* NiGaGe (space group Cmce, #64): DFT (r2SCAN) net magnetic moment 0.00 μB/atom
* Sr$_{10}$As$_2$Se$_7$ (space group P2$_1$/c, #14): hybrid DFT (HSE06) calculated least direct gap 1.92 eV
* BaMgC (space group P4/nmm, #129): DFT (r2SCAN) (remark: the magnetic order is undecided) largest atomic moment 0.27 μB, magnetisation 0.08 T, size of the spin polarisation at Fermi level 43 %, lead of parallel spins over the best other order 3 meV per magnetic atom
* Ba₃₅GdGe₁₆O₄ (space group Pm): DFT (r2SCAN) volume 35.9 Å³/atom
* RePt$_2$ (space group P6$_3$/mmc, #194), (10$\bar{1}$2) facet: DFT (r2SCAN) surface energy 2.23 J/m2
* Ca$_3$Sc$_4$O$_9$ (space group C2/m, #12): hybrid DFT (HSE06) calculated band gap 4.60 eV
* Zr3Pb2B4 (space group P-6m2): DFT (r2SCAN) net magnetic moment 0.00 μB/atom
* PtBr$_2$F$_2$ (space group Pmna, #53), (010) facet: r2SCAN+rVV10 semilocal ionisation energy 7.57 eV, semilocal electron affinity 6.75 eV
* Ca$_5$Ge$_2$Po$_2$ (space group Cmce, #64): hybrid DFT (HSE06) calculated band gap 1.42 eV
* Gd7Cu15AuTaO32 (space group P1): r2SCAN+U formation energy -1.88 eV/atom
* KNaBiS2 (space group P-1): r2SCAN+rVV10 net magnetic moment 0.00 μB/atom
* LiAl$_3$SiB$_2$O$_{10}$ (space group Pc, #7): DFT (r2SCAN) shear modulus 165 GPa, Young's modulus 400 GPa
* SrSn3(PO4)4 (space group P21): DFT-PBEsol net magnetic moment 0.00 μB/atom
* TmAu$_3$ (space group I4/mmm, #139): DFT (LDA) shear modulus 36 GPa, Young's modulus 99 GPa
* La2W3O12 (space group Pbcn): HSE06 (on a learned potential's structures, which DFT didn't relax again where its forces were small, with any size correction from that potential's own relaxations, and in HSE06's lattice) migration barrier for interstitial Cu along the easiest path, by HSE06 0.44 eV
* Li$_2$HfSe$_3$ (space group C2/m, #12): DFT (r2SCAN) density 5.79 g/cm³, energy above competing phases -37 meV/atom, cohesive energy 4.38 eV/atom
* In$_2$SnSe (space group I$\bar{4}$2d, #122): r2SCAN+rVV10 bulk modulus 43 GPa
* BaAc$_2$O$_4$ (space group R$\bar{3}$m, #166), (01$\bar{1}$8) facet: r2SCAN+rVV10 surface energy 0.89 J/m2
* Ag$_{21}$Hg$_3$Si$_7$BO$_{32}$ (space group R3, #146): DFT (r2SCAN) bulk modulus 96 GPa
* AcSi (space group Cmcm, #63), (043) facet: r2SCAN+rVV10 work function 2.65 eV
* CaPdTe (space group F$\bar{4}$3m, #216), (100) facet: DFT (r2SCAN) adsorption energy of whole H2 in r2SCAN -0.32 eV
* SrZnOS (space group P6$_3$mc, #186): hybrid DFT (HSE06) calculated band gap 3.88 eV
* TaGeSb (space group P4/nmm, #129), (001) facet: DFT (r2SCAN) (remark: on (001), next to Sb and Ta) barrier to splitting gaseous H2 in r2SCAN 0.85 eV, transition-state energy for splitting H2 in r2SCAN 0.85 eV, energy of H2's fragments side by side in r2SCAN 0.54 eV
* BaCa$_2$Ru$_2$O$_7$ (space group Cmc2$_1$, #36), (100) facet: DFT (r2SCAN) work function 2.84 eV